DFT results

| formula | case | functional | d_min(Zr–O) [Å] | maximum bond distance r_max(Zr–O) [Å] | Zr–H bond length [Å] |
|---|---|---|---|---|---|
| bare monoclinic ZrO2(-111) | surface Zr atom (bonded to 6 O and H; 0.9 Å below the adsorbate-free surface's top heavy atom) beside intact adsorbed SiH2(NEt2)2, coverage 0.75 per nm² | r²SCAN+rVV10 | 2.01 | 2.30 | 2.12 |